Compound; System; Method; min. d(Al–Zn), adsorbate Al to surface Zn [Å]; min. d(Al–S), adsorbate Al to surface S [Å]; min. d(C–Zn), adsorbate C to surface Zn [Å]; Largest Al-C bond length change upon adsorption [Å]
AlMe3 adsorbed on bare zinc-blende ZnS(110); coverage 0.82 per nm², intact; r2SCAN+rVV10; 2.80; 2.35; 2.28; 0.091